First-principles data

compound, space group, system, functional, remark, result
Sc2Si4O11, P-1, +1.6% uniaxial strain parallel to [100], r2SCAN+rVV10, doubtful, harmonic average of the effective mass of holes over crystal directions 5.761 m_e
Mg2Cd3Hg3Se2Te6, P1, -, DFT-HSE06, -, calculated energy band gap 0.96 eV
Ta2Pt9Ni, P4/mmm, -, vdW-DF-cx, doubtful: it includes the strain energy of another functional's geometry, formation energy from the elements -0.51 eV per atom
BaTiO3, Amm2, +1.5% shear strain between [010] and [100], DFT-HSE06, doubtful, harmonic average of the effective mass of holes over crystal directions 1.377 m_e
Ti2W3Ni, C2, under 2 GPa, v2-sregTM, -, calculated energy band gap 0.00 eV
CaLaAgSSe2, Cmcm, -, DFT-PBEsol, -, average volume per atom 24.1 Å³/atom
Co2PdSi2, P3m1, -, PET-OMat-S (machine-learned potential), without LO-TO splitting, top zone-centre optical mode 383 1/cm
EuPtAl2, Cmcm, -, DFT-r2SCAN, -, polycrystalline longitudinal elastic wave velocity vl 3.926 km s⁻¹; polycrystalline transverse sound velocity 2.283 km s⁻¹; Debye temperature from elastic constants 273.5 K
AgNi3Cu2, P-3m1, -, DFT-r2SCAN, -, average volume per atom 11.9 Å³/atom
Sr5PbSe6, P-31m, -, DFT-r2SCAN, -, formation energy from the elements -2.01 eV per atom
ZrAgZn6, P4/mmm, -, DFT-PBEsol, -, calculated energy band gap 0.00 eV
Zr2S3Se, Fmm2, under 16 GPa, rVV10, -, average volume per atom 17.2 Å³/atom